Computed values

We ran r2SCAN on cubic Cr1 Cs1 O2 (No. 227) and found that its net spin moment is 0.75 μB/atom.
We ran TM on tetragonal C1 Cr2 Pt1 W1 (No. 123) (on the lattice of WCr2PtN) and found that its net spin moment is 0.00 μB/atom.
We ran HSE06 on Ca2Ru3O8 (C2/m) (remark: doubtful: the cell isn't fully relaxed) and found that its net spin moment is 0.31 μB/atom.
When hexagonal Ge1 Mn2 (No. 194) (spins alternating (11-20) planes) is calculated with r2SCAN, the net spin moment is 0.00 μB/atom.
We ran r2SCAN on orthorhombic Co1 Fe5 Mn1 Pt1 (No. 38) and found that its net spin moment is 2.41 μB/atom.
We ran SCAN on cubic CaVO3 (remark: doubtful) and found that its net spin moment is 0.19 μB/atom.
When tetragonal Cr1 P1 Pd5 (No. 123) is calculated with LDA, the net spin moment is 0.47 μB/atom.
When LaCeNi2Bi2 (P-4m2) is calculated with r2SCAN, the net spin moment is 0.16 μB/atom.
When hexagonal Ag2 Ni7 (No. 189) is calculated with PBEsol, the net spin moment is 0.45 μB/atom.
We ran HSE06 on tetragonal Cl1 Gd1 La2 O4 (No. 123) and found that its net spin moment is 0.88 μB/atom.
We ran PBEsol+SOC on tetragonal Ca1 Ge2 Ir1 Mn1 (No. 119) and found that its net spin moment is 0.51 μB/atom.
When hexagonal Mn3Ge (No. 194) (+1.5% uniaxial strain along [0001], other dimensions held) is calculated with MS-PBEl, the net spin moment is 2.50 μB/atom. In the lab, unstrained Mn3Ge (D0_22, I4/mmm) shows a saturation moment per atom of 0.23 μB (298 K, composition Mn3.4Ge).
We ran r2SCAN on orthorhombic As2 Cr1 Ga2 (No. 72) (on the lattice of CrGa2Sb2) and found that its net spin moment is 0.58 μB/atom.
We ran HSE06 on V2AgO6 (P-1) (at 6 GPa) (remark: doubtful: the run may have ended in a false, metastable or unconverged electronic or spin state) and found that its net spin moment is 0.03 μB/atom.
We ran LDA (VWN) on tetragonal Bi1 Ni1 Pd6 (No. 123) and found that its net spin moment is 0.13 μB/atom.
We ran PBEsol on rhombohedral Ga4 Ir2 Mn1 (No. 166) and found that its net spin moment is 0.45 μB/atom.